Calculated properties

[DFT (PBE)] Mo3Ni [Pm-3m]: D(E) averaged from about 0.2 eV below to about 0.2 eV above EF = 0.853 states/eV per atom, mean Fermi velocity ⟨vF⟩ = 5.089 10⁵ m/s
[revPBE] Pd: D(E) averaged from about 0.2 eV below to about 0.2 eV above EF = 2.115 states/eV per atom, mean Fermi velocity ⟨vF⟩ = 2.971 10⁵ m/s
[rSCAN] fluorite-type PtGa2 [Fm-3m, No. 225]: D(E) averaged from about 0.2 eV below to about 0.2 eV above EF = 0.350 states/eV per atom, mean Fermi velocity ⟨vF⟩ = 11.45 10⁵ m/s
[RPBE] omega-Nb [P6/mmm, No. 191] (remark: doubtful: the k-mesh, or the interpolation on it, may be too coarse): D(E) averaged from about 0.2 eV below to about 0.2 eV above EF = 1.027 states/eV per atom
[DFT (PBEsol)] SnTiN2 [R-3m, No. 166], at 15 GPa: D(E) averaged from about 0.2 eV below to about 0.2 eV above EF = 0.173 states/eV per atom, mean Fermi velocity ⟨vF⟩ = 2.765 10⁵ m/s
[DFT (PBEsol)] ZrCrNbN3 [Imm2, No. 44], at 16 GPa: D(E) averaged from about 0.2 eV below to about 0.2 eV above EF = 0.439 states/eV per atom, electron spin polarization in an energy window around EF = 3.26 %, maximum local spin moment = 2.087 μ_B
[DFT (PBE)] TaGe2Sb [R3m], +3% biaxial strain in the (0001) plane: D(E) averaged from about 0.2 eV below to about 0.2 eV above EF = 0.567 states/eV per atom, mean Fermi velocity ⟨vF⟩ = 3.321 10⁵ m/s, strain energy Es = 11.98 meV/atom, half-trace of the in-plane stress tensor (compression negative) = 2.913 GPa
[LDA+U] TaMoO4, sheet: D(E) averaged from about 0.2 eV below to about 0.2 eV above EF = 0.293 states/eV per atom